With r2SCAN+rVV10, we obtain for an antiparallel bilayer of H-WTe2 on GaS with its upper layer shifted 1/6 of the cell's long diagonal from AbbA AcA stacking (sites lettered from the bottom, anions in capitals, strained to a common lattice, AbbA BaB is at 1/3) (remark: not checked against measurements) a relative stacking energy (AbbA BaB set to zero) of 45.07 meV per unit cell, an interlayer separation measured between the facing planes of atoms of 3.755 angstrom and an electrostatic potential offset between vacuum plateaus (top minus bottom) of -14.9 mV.